Computed values

NbWO₄ (I4₁md), W_{Nb}×, 36-atom cell, from the pure elements by PBEsol => ΔE_f 1.9 eV
HfZr₅NbN₇ (R3m), V_{Zr}× (site 1 of 5), 42-atom cell, from the pure elements by r²SCAN => ΔE_f 2.0 eV
CdHg3Se4 (I-42m), As substituting for Se, 1 in 16 by LDA (remark: doubtful) => net spin magnetisation per cell 0.477 μB, maximum site-projected spin moment 0.146 μB
Zn₃GeTe₂F₆ (C2), Fᵢ×, 36-atom cell by HSE06 => theoretical maximum bandgap in the neighbourhood of the Fermi energy 1.838 eV, theoretical HOMO-LUMO gap 1.838 eV, net spin magnetisation per cell 1 μB, maximum site-projected spin moment 0.482 μB